## reaction Rh(acac)(cod)* → Rh(cod)* + acac* on Rh(111), acac: acetylacetonate, cod: 1,5-cyclooctadiene
r2SCAN+rVV10//rev-vdW-DF2 results
remark: this method puts whole depositions too far uphill; the slab's lower magnetic state isn't used
reaction energy for separately adsorbed reactants and products: 0.12 eV